DFT results

Calculations on tetragonal Pt5Al in P4/mmm with PBEsol yield a formation enthalpy of -0.39 eV atom⁻¹.
Calculations on a neutral Nb vacancy (site 2 of 3) in Nb3WVC5 in R3m (40-atom cell, from the pure elements) with HSE06 (remark: doubtful: it includes the strain energy of another functional's geometry) yield a defect formation energy of 4.52 eV.
Experimentally, Cr (bcc, Im-3m) has a mean surface energy of 2.2 J/m². With HSE06, we obtain for the (111) surface of Cr in Pm-3n (5.5 Å film) (remark: doubtful: it includes the strain energy of another functional's geometry) a surface energy γ of 3.70 J m-2.
With PBEsol, we obtain for Zn_{Ge} in tetragonal SrMg6Ge2 in P4/mmm (1 of 8 replaced) (remark: doubtful) a substitutional energy of 0.55 eV.
Calculations on Y_{La} in orthorhombic LaInO3 in Pnma (1 of 8 replaced) with AM05 yield a calculated largest spacing between adjacent energy levels near the Fermi level of 2.833 eV and a calculated gap between the highest occupied and lowest unoccupied levels of 2.833 eV.
With HSE06, we obtain for the (100) face of orthorhombic CrAsTe in Pca2_1 (6.3 Å thick film) a calculated bandgap of 0.80 eV.
With PET-OMat-S (machine-learned potential), we obtain for Co7Ni2 in P-31m a C44 of 83.72 GPa, a νH of 0.257, a longitudinal sound velocity vl (polycrystalline) of 5.732 km s⁻¹, a polycrystalline shear wave velocity of 3.279 km s⁻¹ and a ΘD (elastic) of 490.4 K.
With PBEsol, we obtain for triclinic FrCs3H4O4 in P1 an electron effective mass m* of 0.32 m0.